First-principles data

crystal	symmetry	case	method	remark	result
zinc blende mercury selenide	-	neutral selenium vacancy defect, Se-rich	r2SCAN+rVV10	ends as Hg on Se's site beside a vacancy of Hg	formation energy before geometry optimization 2.81 eV
ferroelectric lithium niobate	-	neutral lithium vacancy defect, Li-rich	r2SCAN	-	formation energy before geometry optimization 5.94 eV; change in total magnetization 1 μB
indium tungsten oxide In$_{6}$WO$_{12}$	R-3, no. 148	neutral indium vacancy defect, In-rich	r2SCAN	-	formation energy before geometry optimization 10.48 eV; change in total magnetization 1 μB
intermetallic CaPtGa$_{2}$	Cmcm, no. 63	neutral calcium vacancy defect, Ca-rich	r2SCAN	-	formation energy before geometry optimization 3.04 eV; change in total magnetization 0.0 μB
CdGaSSb	R3m, no. 160	neutral gallium vacancy defect, Ga-rich	r2SCAN+rVV10	-	formation energy before geometry optimization 3.20 eV
CuWO3F2	P21/m	neutral W vacancy, W-rich	r2SCAN	-	formation energy before geometry optimization 19.16 eV; change in total magnetization 2 μB
zirconium cobalt phosphide Zr$_{2}$CoP	P2$_{1}$/m, no. 11	neutral cobalt vacancy defect, Co-rich	r2SCAN	-	formation energy before geometry optimization 1.26 eV; change in total magnetization 0.1 μB
fergusonite lutetium niobate	C2/c, no. 15	neutral niobium vacancy defect, Nb-rich	r2SCAN	ends as O on Nb's site beside a vacancy of O	formation energy before geometry optimization 18.30 eV; change in total magnetization 1 μB
Cu3Au-type MnPt$_{3}$	-	neutral manganese vacancy defect, Mn-rich	r2SCAN	-	formation energy before geometry optimization 2.92 eV; change in total magnetization -5.2 μB
cobalt tin boride Co$_{21}$Sn$_{2}$B$_{6}$	Fm-3m, no. 225	neutral boron vacancy defect, B-rich	r2SCAN	-	formation energy before geometry optimization 1.97 eV; change in total magnetization 2.4 μB
Gd$_{3}$NOSe$_{2}$	C2/m, no. 12	neutral nitrogen vacancy defect, N-rich	r2SCAN	-	formation energy before geometry optimization 4.43 eV
2H-cuprous aluminate	-	neutral oxygen vacancy defect, O-rich	r2SCAN	-	formation energy before geometry optimization 6.53 eV; change in total magnetization 0.0 μB
palladium selenide Pd$_{7}$Se$_{2}$	P2$_{1}$/c, no. 14	neutral selenium vacancy defect, Se-rich	r2SCAN	-	formation energy before geometry optimization 2.37 eV; change in total magnetization 0.0 μB
strontium niobium oxide Sr$_{2}$Nb$_{5}$O$_{9}$	P4/mmm, no. 123	neutral strontium vacancy defect, Sr-rich	r2SCAN	-	formation energy before geometry optimization 4.03 eV; change in total magnetization 0.0 μB
beta-TaON	P21/c	neutral Ta vacancy, Ta-rich	r2SCAN	-	formation energy before geometry optimization 15.92 eV; change in total magnetization 1 μB
TiAl$_{3}$ (titanium trialuminide)	I4/mmm, no. 139	neutral aluminum vacancy defect, site 4e at 0 0 0.44, Al-rich	r2SCAN	-	formation energy before geometry optimization 2.09 eV; change in total magnetization 0.0 μB
pyrochlore Y2Ti2O7	Fd-3m	neutral Y vacancy, Y-rich	r2SCAN	-	formation energy before geometry optimization 15.55 eV; change in total magnetization 1 μB
CrB-type strontium monosilicide	Cmcm, no. 63	neutral silicon vacancy defect, Si-rich	r2SCAN	-	formation energy before geometry optimization 2.04 eV
intermetallic Sc$_{5}$Rh$_{2}$In$_{4}$	Pbam, no. 55	neutral scandium vacancy defect, site 2a at 0 0 0, Sc-rich	r2SCAN	-	formation energy before geometry optimization 1.82 eV; change in total magnetization 0.0 μB
O$_{10}$Si$_{3}$SrY$_{2}$	P2$_{1}$/m, no. 11	neutral oxygen vacancy defect, site 4f at 0.45 0.14 0.18, O-rich	r2SCAN	-	formation energy before geometry optimization 6.67 eV; change in total magnetization 0.0 μB
Sc2GeTe	P63/mmc	neutral Te vacancy, Te-rich	r2SCAN	-	formation energy before geometry optimization 4.07 eV; change in total magnetization 0.0 μB
fergusonite lanthanum niobate	C2/c, no. 15	neutral lanthanum vacancy defect, La-rich	r2SCAN	-	formation energy before geometry optimization 16.86 eV; change in total magnetization 1 μB
intermetallic Ca$_{5}$Au$_{3}$	I4/mcm, no. 140	neutral calcium vacancy defect, site 4c at 0 0 0, Ca-rich	r2SCAN	-	formation energy before geometry optimization 1.71 eV
yttrium molybdenum carbide YMoC$_{2}$	Pnma, no. 62	neutral carbon vacancy defect, site 4c at 0.16 0.25 0.75, C-rich	r2SCAN	-	formation energy before geometry optimization 0.60 eV; change in total magnetization 0.0 μB